Simulation summary

- NaLiAs2Se4 (Cm), -1% uniaxial strain along [010]: GGA-PBEsol longest distance from As to its first shell of neighbours 2.770 Å, mean transverse strain 0.279 %
- ordered In0.6Ga0.4As (Cm, monoclinic), (100) in-plane biaxial strain of -2%: GGA-PBE longest distance from As to its first shell of neighbours 2.681 Å, strain normal to the (100) plane 1.395 %
- rammelsbergite (NiAs2) (Pnnm), -0.8% biaxial strain in the (001) plane: r²SCAN longest distance from As to its first shell of neighbours 2.450 Å, strain normal to the (001) plane 0.750 %
- TiWAs2 (Imm2), -0.5% biaxial strain in the (010) plane: GGA-PBEsol longest distance from As to its first shell of neighbours 2.574 Å, strain normal to the (010) plane 0.488 %
- OsFeSb3As (Pm, monoclinic), uniaxial [010] strain of -3%: GGA-PBEsol longest distance from As to its first shell of neighbours 2.789 Å, mean transverse strain 0.541 %
- LiLaVAs2 (Pmmm): GGA-PBEsol longest distance from As to its first shell of neighbours 3.187 Å
- Bi4AsTe4Cl (C2/m, monoclinic), (100) in-plane biaxial strain of -2%: PBE+D3(BJ) longest distance from As to its first shell of neighbours 3.015 Å, strain normal to the (100) plane 2.303 %
- ordered GaAs0.25Sb0.75 (Amm2, orthorhombic): GGA-PBE longest distance from As to its first shell of neighbours 2.586 Å
- In5AlP4As2 (Cm), +1% biaxial strain in the (001) plane: GGA-PBEsol longest distance from As to its first shell of neighbours 2.623 Å, strain normal to the (001) plane -0.599 %
- rhodium cobalt arsenide RhCoAs (Pnma, orthorhombic), uniaxial [010] strain of +2.4%: GGA-PBE longest distance from As to its first shell of neighbours 2.693 Å, mean transverse strain -0.820 %
- GaB5As6 (Pmm2): r²SCAN longest distance from As to its first shell of neighbours 2.322 Å
- ordered Ga0.75Al0.25As (Pmm2, orthorhombic), uniaxial [100] strain of +2%: GGA-PBEsol longest distance from As to its first shell of neighbours 2.471 Å, mean transverse strain -0.484 %
- aluminum indium arsenide AlIn5As6 (Cm, monoclinic), uniaxial [010] strain of -1%: GGA-PBEsol longest distance from As to its first shell of neighbours 2.642 Å, mean transverse strain 0.303 %
- titanium palladium aluminum arsenide TiPdAlAs (Pmn21, orthorhombic), uniaxial [010] strain of +0.8%: GGA-PBE longest distance from As to its first shell of neighbours 2.845 Å, mean transverse strain -0.255 %
- ordered Ga0.25Al0.75Sb0.5As0.5 (Pm, monoclinic), uniaxial [010] strain of +2%: r²SCAN longest distance from As to its first shell of neighbours 2.529 Å, mean transverse strain -0.458 %
- barium gallium arsenide BaGa2As2 (P21/c, monoclinic), (010) in-plane biaxial strain of -3%: GGA-PBEsol longest distance from As to its first shell of neighbours 2.565 Å, strain normal to the (010) plane 2.576 %